Calculated properties

beta-Ga$_2$O$_3$ (C2/m, #12), nickel interstitial (Ni$_\text{i}$), q = +2, 2 unpaired spins, phonon–free-carrier scattering neglected, defect density 1×10²⁰ cm⁻³, b < c < a; HSE06 (partly with r2SCAN force constants) + T-matrix and Boltzmann transport (remark: the same calculation in r2SCAN missed its lab check on dopants that give free carriers; the defect's scattering is probably a little low; leaves out scattering by the defect's spin or reorientation); a-axis phonon thermal conductivity at 300 K: 9.54 W/(m K); κ$_L$ along b at 300 K: 14.7 W/(m K); lattice thermal conductivity perpendicular to the ab plane at 300 K: 13.0 W/(m K)
beta-SiC, tungsten-for-silicon substitution (W$_\text{Si}$), neutral defect with 2 unpaired electrons, concentration 1 × 10²⁰ cm⁻³; PBEsol (partly with r2SCAN force constants) + T-matrix and Boltzmann transport (remark: the same calculation in r2SCAN missed its lab check; leaves out scattering by the defect's spin or reorientation; from a small supercell, whose images affect the defect strongly; the force constants are rough; sensitive to a small gap between the defect's levels); lattice thermal conductivity κ$_L$ at 300 K in the mass-only approximation for defect scattering: 165 W/(m K); lattice thermal conductivity at 300 K with defect scattering from force-constant changes only: 274 W/(m K)